HSE06 (relaxed in HSE06) gives a substitutional fluorine impurity (F_O) in low-density (5.24 g cm⁻³) amorphous InGaZnO4 (O site with d(O–Zn) = 2.00 Å and d(O–In) = 2.04, 2.05 Å in the defect-free cell) (remark: a learned potential made the glass; not checked against measurements; one site in one model) a transition level below conduction band (+1/-1) of -0.45 eV.